Calculated properties

r2SCAN meta-GGA predicts that a neutral O vacancy defect (Vac_O) in monoclinic Ti₃Ca₂O₈ (space group C2/m, no. 12) has a total magnetic moment change ΔM upon vacancy formation of 1.75 Bohr magnetons.
r²SCAN+rVV10 gives triclinic PdB₁₂S₁₁O₅₄ (space group P1, no. 1) a maximum on-site magnetic moment of 0.97 Bohr magnetons and a magnetization of 0.03 T.
r2SCAN meta-GGA gives rhombohedral Bi₆O₈S (space group R3̄, no. 148) a shear modulus μ of 22 GPa and an elastic modulus of 47 GPa.
a hydrogen-like model (on r²SCAN+rVV10's band mass) gives substitutional Br on the Te site (Br_Te) in trigonal Cd₅TeSe₄ (space group P3m1, no. 156) (remark: a hydrogen-like estimate) a HSE06 donor ionization energy of 0.02 eV and a deepest defect level from the nearest band edge (HSE06) of 0.02 eV.